DFT results

[r²SCAN with half a core hole] amorphous Ga-Zn oxide (Ga:Zn = 1:2), O atom (neighbours Zn at 1.80 Å (which has 3 O), Ga at 1.89 Å (4 O), Zn at 1.99 Å (5 O), Zn at 2.16 Å (4 O); 3.59 Å from the defect) at an O vacancy (charge +2; the missing O was bonded to 1 Ga and 3 Zn; nearest metals Zn at 2.5 Å, Zn at 2.7 Å, Zn at 2.8 Å, Zn at 2.9 Å and Ga at 3.0 Å) (remark: such values missed their lab check; a learned potential made the glass; includes a lasting rearrangement of the glass): shift of the onset of the O K-edge absorption (relative to the same atom without the defect) = 0.17 eV, shift of the centroid of the O K-edge absorption (relative to the same atom without the defect) = 0.15 eV
[r²SCAN+rVV10 with HSE06 band edges] α-GeSe [Pnma], Er on Ge's site, with chemical potentials relative to the elements of 0 eV for Er and 0 eV for Ge (remark: the guest's 4f shell is frozen; not checked against measurements): formation energy with Fermi level at valence band top (charge +1) = -4.21 eV, formation energy with Fermi level in mid gap = -3.53 eV